First-principles data

| compound | space group | method | largest component of the Pockels tensor [pm/V] | max. electro-optic FOM (n³r) [pm/V] | maximum electro-optic figure of merit n³r/ε (ε along the field) [pm/V] |
|---|---|---|---|---|---|
| β-GaLiO2 | - | r2SCAN | 1.61 | 8.97 | 1.26 |
| ordered Cd0.25Zn0.75O | Pmn21 | r2SCAN | 5.56 | 62.0 | 5.87 |
| Ag4HgGe2S7 | Cc | r2SCAN | 12.4 | 236 | 16.5 |
| SnNa4Se4 | P-421c | r²SCAN and r²SCAN+rVV10 | 2.71 | 25.3 | 3.05 |
| TlSbP2S6 | P21 | r²SCAN and r²SCAN+rVV10 | 10.5 | 165 | 12.6 |
| melilite-type Be2Nd2SiO7 | - | r2SCAN | 0.45 | 2.92 | 0.28 |
| AgAlSnTe4 | I-4 | r²SCAN and r²SCAN+rVV10 | 10.4 | 310 | 26.4 |
| HgZn3Se4 | Pmn21 | r²SCAN and r²SCAN+rVV10 | 4.83 | 94.9 | 8.11 |
| GaLaCaO4 | Pnma | r2SCAN | 0.00 | 0.00 | 0.00 |
| SnK2O2 | P212121 | r2SCAN | 0.70 | 4.70 | 0.73 |
| Be2ZnSe3 | Cc | r2SCAN | 0.67 | 9.41 | 1.14 |
| Mo2ZrO8 | Pmn21 | r2SCAN | 3.26 | 20.0 | 1.68 |